First-principles data

Calculations on a sheet of PbAsSe with revPBE yield a calculated smallest direct gap of 0.837 eV.